Calculated properties

| compound | case | functional | remark | 298 K activation enthalpy for the doublet channel measured from the separated-reactant asymptote [kJ/mol] |
|---|---|---|---|---|
| gas-phase ligand exchange Cu(dmap)2 + Zn(C2H5)2 → Cu(C2H5)(dmap) + Zn(C2H5)(dmap) | dmap: 1-dimethylamino-2-propoxide | r2SCAN-D4//ωB97X-D3(BJ) | not checked against measurements; the saddle lies below the separated products | -25.7 |
| the gas-phase abstraction Ru(acac)2(CO)2 + OH → Ru(CH3C(O)CHC(CH2)O)(acac)(CO)2 + H2O | acac: acetylacetonate | ωB97M-V//ωB97X-D3(BJ) | this method missed its lab check on activation energies | -10.9 |
| the gas-phase abstraction CuI + SiCl3 → Cu + SiCl3I | - | PW6B95-D3(BJ)//ωB97X-D3(BJ) | the same calculation in ωB97M-V missed its lab check on activation energies; the saddle lies below the separated products | -42.1 |